First-principles data

Within MACE-MPA-0 (machine-learned potential), Ni2PdSn (#63) is found to have an arithmetic mean of the Voigt and Reuss shear moduli of 49.55 GPa, a Young's modulus (Voigt–Reuss–Hill average) of 133.8 GPa, a polycrystalline Poisson's ratio ν (Hill average) of 0.351, a vL (polycrystal) of 4.627 km s⁻¹, a polycrystalline shear wave velocity of 2.219 km s⁻¹ and a Debye temperature from elastic wave velocities of 307.2 K.
Within SevenNet-l3i5 (machine-learned potential), Ti3AlN2 (#194) is found to have a C44 of 88.48 GPa, a polycrystalline Poisson's ratio ν (Hill average) of 0.284, a vL (polycrystal) of 8.409 km s⁻¹, a polycrystalline shear wave velocity of 4.615 km s⁻¹ and a Debye temperature from elastic wave velocities of 669.3 K.